At the r2SCAN+rVV10 level, a freestanding (101)-oriented tetragonal ZrO₂ (P42/nmc) thin film with a thickness of 6 cation layers (indexed on a 3.6 × 3.6 × 5.2 Å cell, bare, doped with 1 Ti for Zr per 45 Å² cell, dopants in the outermost cation layer) (remark: not checked against measurements) shows a mean effective coordination number of Ti of 3.3, a mean bond length of Ti of 1.843 Å, a mean Bader charge of Ti of 2.26 e and a mean change in the bond vectors far from the dopants of 0.01 Å.